First-principles data

Within r2SCAN+rVV10, Au1 Ba5 I5 (C2/m, No. 12) is found to have a centroid of the Ba-projected phonon DOS of 73 cm-1, a centroid of the Au-projected phonon DOS of 61 cm-1 and a centroid of the I-projected phonon DOS of 62 cm-1.
MnInHfS3 (Cmcm) was studied in r2SCAN, where its centroid of the Mn-projected phonon DOS equals 151 cm-1, its centroid of the In-projected phonon DOS equals 51 cm-1, its centroid of the Hf-projected phonon DOS equals 101 cm-1 and its centroid of the S-projected phonon DOS equals 246 cm-1.
Ca4 Hf4 O11 (Pm, No. 6) was studied in r2SCAN, where its centroid of the Ca-projected phonon DOS equals 200 cm-1, its centroid of the Hf-projected phonon DOS equals 158 cm-1 and its centroid of the O-projected phonon DOS equals 401 cm-1.
Ba1 Ge1 O4 Pb1 (P2_12_12_1, No. 19) was studied in r2SCAN, where its centroid of the Ba-projected phonon DOS equals 105 cm-1, its centroid of the Pb-projected phonon DOS equals 83 cm-1, its centroid of the Ge-projected phonon DOS equals 292 cm-1 and its centroid of the O-projected phonon DOS equals 395 cm-1.
Within r2SCAN+rVV10, Cd1 Cu2 S1 Sn1 Te3 (Cm, No. 8) is found to have a centroid of the Cu-projected phonon DOS of 118 cm-1, a centroid of the Cd-projected phonon DOS of 95 cm-1, a centroid of the Sn-projected phonon DOS of 131 cm-1, a centroid of the Te-projected phonon DOS of 113 cm-1 and a centroid of the S-projected phonon DOS of 251 cm-1.
C6 Cr23 (Fm-3m, No. 225) was studied in r2SCAN, where its centroid of the Cr-projected phonon DOS equals 246 cm-1 and its centroid of the C-projected phonon DOS equals 517 cm-1.
Cu4 Hf1 S4 (I-42m, No. 121) was studied in r2SCAN, where its centroid of the Cu-projected phonon DOS equals 111 cm-1, its centroid of the Hf-projected phonon DOS equals 149 cm-1 and its centroid of the S-projected phonon DOS equals 259 cm-1.
low-temperature monoclinic BaBiO3 (P2_1/c, No. 14) was studied in r2SCAN, where its centroid of the Ba-projected phonon DOS equals 91 cm-1, its centroid of the Bi-projected phonon DOS equals 134 cm-1 and its centroid of the O-projected phonon DOS equals 298 cm-1.
Within r2SCAN+rVV10, Cu2ZnSnTe3Se (Cm) is found to have a centroid of the Cu-projected phonon DOS of 126 cm-1, a centroid of the Zn-projected phonon DOS of 136 cm-1, a centroid of the Sn-projected phonon DOS of 130 cm-1, a centroid of the Te-projected phonon DOS of 117 cm-1 and a centroid of the Se-projected phonon DOS of 152 cm-1.
Within r2SCAN+U, Mg1 Mn1 O4 Si1 (Pnma, No. 62) is found to have a centroid of the Mg-projected phonon DOS of 325 cm-1, a centroid of the Mn-projected phonon DOS of 190 cm-1, a centroid of the Si-projected phonon DOS of 587 cm-1 and a centroid of the O-projected phonon DOS of 488 cm-1.
Within r2SCAN, Fe1 Si64 (P-43m, No. 215) is found to have a centroid of the Fe-projected phonon DOS of 151 cm-1 and a centroid of the Si-projected phonon DOS of 334 cm-1.
NaAg3S2 (Fd-3m) was studied in r2SCAN, where its centroid of the Na-projected phonon DOS equals 147 cm-1, its centroid of the Ag-projected phonon DOS equals 72 cm-1 and its centroid of the S-projected phonon DOS equals 209 cm-1.
B6 Dy4 O15 (C2/c, No. 15) was studied in r2SCAN, where its centroid of the Dy-projected phonon DOS equals 134 cm-1, its centroid of the B-projected phonon DOS equals 845 cm-1 and its centroid of the O-projected phonon DOS equals 549 cm-1.
Ca2 N3 V1 (C2/c, No. 15) was studied in r2SCAN, where its centroid of the Ca-projected phonon DOS equals 206 cm-1, its centroid of the V-projected phonon DOS equals 399 cm-1 and its centroid of the N-projected phonon DOS equals 470 cm-1.
Within r2SCAN, Bi2 O2 Te1 (I4/mmm, No. 139) is found to have a mean phonon frequency of 181 cm-1, a Debye temperature from the first moment of the phonon density of states of 346 K, a width of the widest forbidden frequency range between phonon bands of 62 cm-1, a vibrational zero-point energy of 33.6 meV/atom and a constant-volume specific heat capacity at 298 K of 0.197 J g⁻¹ K⁻¹.
Within r2SCAN, ordered Sc0.25Al0.75N (Cm, No. 8) is found to have a centroid of the Sc-projected phonon DOS of 325 cm-1, a centroid of the Al-projected phonon DOS of 409 cm-1 and a centroid of the N-projected phonon DOS of 581 cm-1.
Within r2SCAN, La1 Mg2 Ni1 (Cmcm, No. 63) is found to have a centroid of the La-projected phonon DOS of 82 cm-1, a centroid of the Mg-projected phonon DOS of 214 cm-1 and a centroid of the Ni-projected phonon DOS of 108 cm-1.
Tl2ZrS3 (P21/m) was studied in r2SCAN+rVV10, where its centroid of the Tl-projected phonon DOS equals 46 cm-1, its centroid of the Zr-projected phonon DOS equals 152 cm-1 and its centroid of the S-projected phonon DOS equals 218 cm-1.
Au1 Cu1 F5 (C2/c, No. 15) was studied in r2SCAN+rVV10, where its centroid of the Cu-projected phonon DOS equals 204 cm-1, its centroid of the Au-projected phonon DOS equals 141 cm-1 and its centroid of the F-projected phonon DOS equals 324 cm-1.
Within r2SCAN+rVV10, K2 P3 (Fmmm, No. 69) is found to have a centroid of the K-projected phonon DOS of 113 cm-1 and a centroid of the P-projected phonon DOS of 248 cm-1.
Na2 O1 S2 Ti1 (P2_1/c, No. 14) was studied in r2SCAN, where its centroid of the Na-projected phonon DOS equals 149 cm-1, its centroid of the Ti-projected phonon DOS equals 326 cm-1, its centroid of the O-projected phonon DOS equals 406 cm-1 and its centroid of the S-projected phonon DOS equals 213 cm-1.
Ag3TaTe2Se2 (Cmm2) was studied in r2SCAN+rVV10, where its centroid of the Ag-projected phonon DOS equals 94 cm-1, its centroid of the Ta-projected phonon DOS equals 142 cm-1, its centroid of the Te-projected phonon DOS equals 117 cm-1 and its centroid of the Se-projected phonon DOS equals 160 cm-1.
Within r2SCAN, Ir5 Sn7 (I4mm, No. 107) is found to have a centroid of the Ir-projected phonon DOS of 115 cm-1 and a centroid of the Sn-projected phonon DOS of 142 cm-1.
Within r2SCAN, N2 Nb1 Y1 (P6_3/mmc, No. 194) is found to have a centroid of the Y-projected phonon DOS of 211 cm-1, a centroid of the Nb-projected phonon DOS of 239 cm-1 and a centroid of the N-projected phonon DOS of 520 cm-1.